At the DFT (r2SCAN) level, La2CaSiN (space group P4/mmm, tetragonal) shows an average interband ε₂ between 800 and 2500 nm of 9.4. At the DFT (r2SCAN) level, Mo6NdSe8 (space group R-3, rhombohedral) shows an average interband ε₂ between 800 and 2500 nm of 3.8. At the DFT (r2SCAN) level, NiLaP (space group I41md, tetragonal) shows an average interband ε₂ between 800 and 2500 nm of 21. According to DFT (r2SCAN), SnCu3Pd4 (space group P4/mmm, tetragonal) has an average interband ε₂ between 800 and 2500 nm of 34. According to DFT (r2SCAN), Al2GaPd8 (space group Immm, orthorhombic) has an average interband ε₂ between 800 and 2500 nm of 42. At the DFT (r2SCAN) level, ZrCuAu (space group I4mm) shows an average interband ε₂ between 800 and 2500 nm of 28. At the DFT (r2SCAN) level, Sn2GaSr2 (space group C2/m, monoclinic) shows an average interband ε₂ between 800 and 2500 nm of 22. At the r2SCAN+rVV10 level, RhAgTe4 (space group P2/m, monoclinic) shows an average interband ε₂ between 800 and 2500 nm of 30. According to DFT (r2SCAN), RhPt6Au (space group P4/mmm) has an average interband ε₂ between 800 and 2500 nm of 76. At the DFT (r2SCAN) level, Pd2NiCr (space group P4/mmm, tetragonal) shows an average interband ε₂ between 800 and 2500 nm of 41. At the DFT (r2SCAN) level, Hf3TiIn2C2 (space group P3m1) shows an average interband ε₂ between 800 and 2500 nm of 22. At the DFT (r2SCAN) level, Sc2NiZn (space group P4/mmm) shows an average interband ε₂ between 800 and 2500 nm of 20. At the DFT (r2SCAN) level, CuAu2 (space group I4/mmm) shows an average interband ε₂ between 800 and 2500 nm of 11. At the DFT (r2SCAN) level, Ga5CoY (space group P4/mmm, tetragonal) shows an average interband ε₂ between 800 and 2500 nm of 29. According to DFT (r2SCAN), Y4Ge3Si (space group Pmm2) has an average interband ε₂ between 800 and 2500 nm of 17. At the DFT (r2SCAN) level, Cu7AgAu4 (space group C2/m) shows an average interband ε₂ between 800 and 2500 nm of 40. At the DFT (r2SCAN) level, GaZn2Fe (space group I4/mmm, tetragonal) shows an average interband ε₂ between 800 and 2500 nm of 35. According to DFT (r2SCAN), VNbGe4 (space group C2/m, monoclinic) has an average interband ε₂ between 800 and 2500 nm of 27. According to DFT (r2SCAN), GaAu3 (space group Imm2, orthorhombic) has an average interband ε₂ between 800 and 2500 nm of 41. According to DFT (r2SCAN), LaCuAl2Si (space group I4mm) has an average interband ε₂ between 800 and 2500 nm of 42. At the DFT (r2SCAN) level, InPd14Zr (space group P4/mmm, tetragonal) shows an average interband ε₂ between 800 and 2500 nm of 48. At the DFT (r2SCAN) level, Zn2AuY3 (space group P4/mmm, tetragonal) shows an average interband ε₂ between 800 and 2500 nm of 29. At the r2SCAN+rVV10 level, MoTaTe4 (space group Pmn21, orthorhombic) shows an average interband ε₂ between 800 and 2500 nm of 17. According to DFT (r2SCAN), GaZn2Pt5 (space group Pbam, orthorhombic) has an average interband ε₂ between 800 and 2500 nm of 44. According to DFT (r2SCAN), AgCuY2 (space group P4/mmm, tetragonal) has an average interband ε₂ between 800 and 2500 nm of 29. According to DFT (r2SCAN), Sc4Sb2AsS (space group P2/m, monoclinic) has an average interband ε₂ between 800 and 2500 nm of 9.1. At the DFT (r2SCAN) level, L11 AgPd shows an average interband ε₂ between 800 and 2500 nm of 21. According to DFT (r2SCAN), Al4Ga2La3 (space group C2/m, monoclinic) has an average interband ε₂ between 800 and 2500 nm of 16. At the DFT (r2SCAN) level, InRu5Zr4 (space group P4/mmm, tetragonal) shows an average interband ε₂ between 800 and 2500 nm of 22. At the DFT (r2SCAN) level, AuPt8Ca3 (space group R3m, rhombohedral) shows an average interband ε₂ between 800 and 2500 nm of 42. At the DFT (r2SCAN) level, NiNb4Ge (space group P4/mcc, tetragonal) shows an average interband ε₂ between 800 and 2500 nm of 47. According to DFT (r2SCAN), Co4Nb3B7 (space group Cmcm, orthorhombic) has an average interband ε₂ between 800 and 2500 nm of 45.